| formula | symmetry | theory | result |
|---|---|---|---|
| BaSnP | P4/nmm, no. 129 | r2SCAN+rVV10 | average volume of barium atoms by Bader partitioning 27.7 Å^3; average volume of tin atoms by Bader partitioning 33.0 Å^3; average volume of phosphorus atoms by Bader partitioning 35.7 Å^3 |
| Cs2Cu2Br5 | C2/m | r2SCAN+rVV10 | minimum copper–bromine bond distance d_min 2.37 angstrom; minimum cesium–copper bond distance d_min 3.64 angstrom |
| LaBiSe₃ | Pnma, no. 62 | r2SCAN+rVV10 | me*[010] 0.67 mₑ; me*[001] 1.2 mₑ; electron effective mass along [100] 2.4 mₑ |
| Ag₅Zn₂Sn | I4/mmm, no. 139 | DFT-r2SCAN | reflectivity for light of wavelength 450 nm 66 %; reflectivity for light of wavelength 550 nm 71 %; reflectivity for light of wavelength 633 nm 81 %; reflectivity for light of wavelength 650 nm 82 % |
| TlBiP₂S₇ | P2₁/c, no. 14 | DFT-r2SCAN | electron band mass 1.80 mₑ |
| CrV₂O₇ | Pa3̄, no. 205 | r2SCAN+U | electron effective mass mn* (density of states) 3.9 mₑ; NC (300 K) 1.9e+20 cm⁻³; energy difference from the first conduction band to the next with the same spin 0.00 eV; energy of the opposite-spin conduction band minimum above the CBM 1.27 eV; hole eff. mass 5.2 mₑ; DOS effective mass m*_DOS (holes) 13 mₑ |
| CaSb₃F₁₅ | P2₁2₁2₁, no. 19 | DFT-HSE06 | computed direct band gap 5.86 eV; computed band gap with SOC 5.84 eV; computed Eg^dir (with SOC) 5.85 eV |
| PrAg2Ge2 | I4/mmm | DFT-r2SCAN | interband imaginary permittivity ε″ at 3 eV 13; interband imaginary permittivity ε″ at 5 eV 9.6 |
| AgGa₁₁Sn | C2/m, no. 12 | DFT-r2SCAN | average QTAIM charge of Ag -0.32 e; average QTAIM charge of Ga 0.02 e; average QTAIM charge of Sn 0.09 e |
| InZr₅S₈ | Cm, no. 8 | DFT-r2SCAN | 5s-projected local density of states at the Fermi level per eV per indium atom 0.029; 5p-projected local density of states at the Fermi level per eV per indium atom 0.18; 4d-projected local density of states at the Fermi level per eV per zirconium atom 1.14; 3p-projected local density of states at the Fermi level per eV per sulfur atom 0.10 |
| Ce₃Cu₄Sn₄ | Immm, no. 71 | DFT-r2SCAN | nearest-neighbour Cu–Cu distance 2.53 angstrom; minimum copper–tin bond distance d_min 2.65 angstrom; minimum cerium–tin bond distance d_min 3.12 angstrom |
| AgCrTaS₄ | Imma, no. 74 | DFT-r2SCAN | chromium site moment 2.95 μ_B; tantalum site moment 0.22 μ_B |
| C12H26Cl4N2O2Pt | P-1 | r2SCAN+rVV10 | bulk modulus 10 GPa |
| CsGaHP₃O₁₀ | C2, no. 5 | DFT-HSE06 | computed energy gap 6.88 eV |
| MgNiIrGa | F4̄3m, no. 216 | DFT-r2SCAN | d ln M/d ln V 4.74; bulk modulus 167 GPa |
| Y₂CuZn | P4/mmm, no. 123 | DFT-r2SCAN | 4d-projected local density of states at the Fermi level per eV per yttrium atom 0.83; 3d-projected local density of states at the Fermi level per eV per copper atom 0.091; 3d-projected local density of states at the Fermi level per eV per zinc atom 0.013 |
| V6IrSb | Pm-3 | DFT-r2SCAN | unscreened Drude ħω_p 2.49 eV; position of the lowest plasmon resonance 19.22 eV; plasmonic quality factor −ε1/ε2 at 633 nm 0.08; total solar absorptance of an opaque surface 35 %; visible light transmission (VLT) through a 10 nm film 12 %; mean ε2 over 800–2500 nm (interband only, no Drude term) 54 |
| Ce₃In | Pm3̄m, no. 221 | DFT-r2SCAN | magnetization M 1.19 μB/atom |
| C₁₃H₁₉NO₃ | P2₁, no. 4 | r2SCAN+rVV10 | EFG Vzz (N) -10.9 ×10²¹ V/m²; asymmetry parameter of the electric field gradient at N 0.08; unsigned quadrupole coupling constant (QCC) of N 5.36 MHz; highest NQR transition frequency for N 4.13 MHz |
| Ga7Se10 | R32 | r2SCAN+rVV10 | electron band mass 0.73 mₑ |
| Pu2RuPt3Si4 | P-4m2 | DFT-r2SCAN | density of states at the Fermi level 0.58 per eV per atom |
| CaSc₄Se₅ | C2/m, no. 12 | DFT-r2SCAN | interband imaginary permittivity ε″ at 3 eV 1.3; interband imaginary permittivity ε″ at 5 eV 8.1 |
| Gd5As2O10I | C2/m | DFT-r2SCAN | V/N 15.5 Å³/atom |
| KInSi₂O₆ | C2/c, no. 15 | DFT-r2SCAN | minimum silicon–oxygen bond distance d_min 1.59 angstrom; minimum indium–oxygen bond distance d_min 2.12 angstrom; minimum potassium–oxygen bond distance d_min 2.68 angstrom |
| MnTiGeO6 | P42nm | r2SCAN+U | average volume of manganese atoms by Bader partitioning 6.7 Å^3; average volume of titanium atoms by Bader partitioning 6.7 Å^3; average volume of germanium atoms by Bader partitioning 6.0 Å^3; average volume of oxygen atoms by Bader partitioning 11.3 Å^3 |
| Fe₄Ni₅ | I4/mmm, no. 139 | DFT-r2SCAN | ρ 8.52 g/cc |
| Sc₂AlCrS₆ | R3, no. 146 | DFT-r2SCAN | opposite-spin valence band edge below the VBM 0.02 eV; opposite-spin CBM relative to the overall CBM 0.39 eV |
| C13H12Br2N4OZn | P-1 | r2SCAN+rVV10 shifted to the HSE06 gap | static index of refraction (electronic only) 1.95; electronic part of the relative permittivity (εel) 3.79; index of refraction at 589 nm 2.20; zero-frequency electronic birefringence Δn(0) 0.636; birefringence at 589 nm 1.150; threshold energy for direct absorption of 1 per micrometer 2.51 eV |
| Ti₅ZnSb₂ | I4/mcm, no. 140 | DFT-r2SCAN | DOS(EF) (with SOC) 0.69 per eV per atom |
| SmCoAsO | P4/nmm | DFT-r2SCAN | electron occupation of the 4p subshell per arsenic atom 3.8; normalized first moment of the occupied As 4p projected density of states about EF -4.08 eV; electron occupation of the 2p subshell per oxygen atom 4.8; normalized first moment of the occupied O 2p projected density of states about EF -4.31 eV |
| BaSr₂Y₆O₁₂ | P6̄, no. 174 | DFT-r2SCAN | E_form -3.60 eV per atom |
| PdCu₂Zn | P4/mmm, no. 123 | DFT-r2SCAN | electron occupation of the 4d subshell per palladium atom 9.5; normalized first moment of the occupied Pd 4d projected density of states about EF -3.47 eV; electron occupation of the 3d subshell per copper atom 9.8; normalized first moment of the occupied Cu 3d projected density of states about EF -2.93 eV; electron occupation of the 3d subshell per zinc atom 10; normalized first moment of the occupied Zn 3d projected density of states about EF -7.57 eV |